Calculated properties

pristine (010) facet of Pnma NiSi (smallest lattice constant b), surface Ni atom (bonded to 5 Si, and to Al of the adsorbate; 0.1 Å below the adsorbate-free surface's top heavy atom) beside intact adsorbed AlEt3, coverage 0.89 × 10¹⁴ cm⁻² by PBEsol ΔSCF on r2SCAN+rVV10 geometries (remark: its lab check passed, but had no case like this; the thin slab distorts; the surface is metastable, as it has a lower form; at best metastable, as a reacted form is lower) -> Ni 2p3/2 BE shift from the substrate signal -0.53 eV